LDA predicts that titanium sulfide (TiS₂) (P-3m1) (+2.25% uniaxial strain along [11-20]) has a ⟨vF⟩ of 3.372 10⁵ m/s, a ΔE vs. the undeformed cell of 4.083 meV per atom and a uniaxial stress (tension positive) of 3.343 GPa.
PET-OMat-S (machine-learned potential) gives ordered Ga₀.₈Al₀.₂P (R3m) (-1.5% biaxial strain in the (0001) plane) a mean atomic volume of 20.4 Å³ per atom.
GGA-PBEsol gives tungsten molybdenum silicide (W₂MoSi₆) (C222) (+1.2% biaxial strain in the (100) plane) a mean atomic volume of 13.5 Å³ per atom.
GGA-PBEsol predicts that Sn₂CGe (P-4m2) has a bulk modulus B of 78 GPa.